Calculated properties

PBEsol run on HfS₄V (#82), without spin polarization finished: cell parameter a = 5.315 Å, length of lattice vector c = 9.947 Å, ρ = 4.227 g cm⁻³, mean NN distance = 2.218 Å
PBEsol run on PtCu5 (Cmmm), at 5 GPa finished: cell parameter a = 3.639 Å, cell parameter along the b axis = 10.68 Å, length of lattice vector c = 3.614 Å, ρ = 12.12 g cm⁻³, mean NN distance = 2.507 Å, mean bond length between the Pt site and its 12 nearest neighbours = 2.569 Å